Q: What does PBEsol+DMFT give for a (0001) film of Li2NiO2 (about 10 Å thick, with Na for the outermost Li)?
A: The calculated energy band gap is 0.97 eV.